[DFT-r2SCAN] Mg8Pt2Au [Immm, no. 71]: theoretical electronic band gap = 0.00 eV
[DFT-r2SCAN] α-PbO2-type MgH2: theoretical minimum vertical gap between the valence and conduction bands = 4.43 eV
[DFT-r2SCAN] Nb2RhIr9 [P4/mmm, no. 123]: worst-axis ρ0λ = 17.8 ×10⁻¹⁶ Ω m²
[DFT-r2SCAN] NpO(AsO4) [C2/c, no. 15]: n(As 4p) per atom summed over filled states = 1.1, As 4p-band center vs. VBM (occupied states) = -5.70 eV, n(O 2p) per atom summed over filled states = 4.7, O 2p-band center vs. VBM (occupied states) = -3.33 eV
[r²SCAN+rVV10] Ca2YHfBi4 [P2/m]: lightness (L*) = 66, CIELAB a* = 7, b* value = 6, C*ab = 9
[DFT-r2SCAN] Hf2Mn3Ni [R-3m, no. 166] (remark: metallic, and in good metals electrons carry most of the heat): B/G ratio = 1.23, longitudinal sound velocity vL = 4.77 km s⁻¹, transverse sound velocity = 2.98 km s⁻¹, average elastic wave velocity vm = 3.29 km s⁻¹, T_Debye = 393 K, minimum lattice thermal conductivity = 0.96 W/(m K)
[DFT-r2SCAN] Sr2Cu2TeSF2 [P4mm]: Bader partial charge averaged over Sr sites = 1.61 e, Bader partial charge averaged over Cu sites = 0.32 e, Bader partial charge averaged over Te sites = -0.98 e, Bader partial charge averaged over S sites = -1.16 e, Bader partial charge averaged over F sites = -0.87 e
[DFT-r2SCAN] SrYPt4 [F-43m, no. 216]: real part of the dielectric function at 633 nm = 0.75, absorptive part ε2 of the complex permittivity for 633 nm light = 22
[r²SCAN + SOC] V2Fe3Zn2 [Cmmm, no. 65]: m_orb(V) for M ∥ c = -0.022 μB, orbital moment of V for a-axis magnetisation = -0.023 μB
[DFT-r2SCAN] Ca3Ni6Sn5 [Immm, no. 71]: DOS at the Fermi level = 0.60 per eV per atom
[r²SCAN+U] CsVP2O7 [P21/c, no. 14]: effective valence band density of states (300 K) = 1.1e+21 cm⁻³, VB1–VB2 splitting in the spin channel of the VBM = 0.00 eV, E_VBM − E_VBM(opposite spin) = 1.66 eV
[DFT-r2SCAN] ScPd4Cu [C2/m, no. 12]: theoretical electronic band gap = 0.00 eV
[r²SCAN+rVV10] ZrAs2Te [Pm, no. 6] (remark: elastically unstable): theoretical density = 6.05 g/cm3
[DFT-HSE06] NaYZnSe3 [P21/m, no. 11]: theoretical minimum vertical gap between the valence and conduction bands = 2.82 eV, bandgap calculated with spin–orbit coupling (SOC) = 2.71 eV, theoretical direct band gap with SOC = 2.71 eV
[DFT-r2SCAN] Mg5Ag [Cm, no. 8]: formation energy per atom = -0.05 eV atom⁻¹
[DFT-r2SCAN] Ni2Rh2Ir [R-3m, no. 166], Ir-193 Mossbauer data: Ir isomer shift relative to Ir metal = 0.57 mm/s
[DFT-r2SCAN] CrCoIr2 [Pmm2, no. 25]: ε2 at 3 eV excluding the intraband (Drude) term = 25, ε2 at 5 eV excluding the intraband (Drude) term = 9.1
[r²SCAN + SOC] KBa2PaO5 [Immm]: Eg (r2SCAN+SOC) = 3.01 eV
[DFT-r2SCAN] Y2CuAl7 [P4mm, no. 99]: ε2 at 0.5 eV excluding the intraband (Drude) term = 88, ε2 at 0.75 eV excluding the intraband (Drude) term = 58, ε2 at 1 eV excluding the intraband (Drude) term = 38, ε2 at 1.25 eV excluding the intraband (Drude) term = 41, ε2 at 1.5 eV excluding the intraband (Drude) term = 34, ε2 at 2 eV excluding the intraband (Drude) term = 31
[r²SCAN+rVV10] KPbScBr6 [P-31c, no. 163]: theoretical direct band gap with SOC = 3.24 eV
[DFT-r2SCAN] ScNiB4 [Pbam, no. 55]: lightness (L*) = 70, CIELAB a* = 3, b* value = 2, C*ab = 3
[DFT-r2SCAN] Ti4CrZn3 [P4/mmm, no. 123]: V/N = 15.2 Å3/atom
[r²SCAN+U] Ag3CrCl2F6 [C2/m, no. 12]: on-site magnetic moment m_Cr = 1.98 μB, on-site magnetic moment m_Cl = -0.17 μB
[DFT-r2SCAN] CsMgRhF6 [Imma, no. 74]: ΔE(VB1–VB2) = 0.00 eV